Within LDA, Ga2SnTe (I-42d) is found to have a density of 5.60 g/cm³, an energy above competing phases of 49 meV/atom and a states at Fermi level of 0.00 per eV per atom.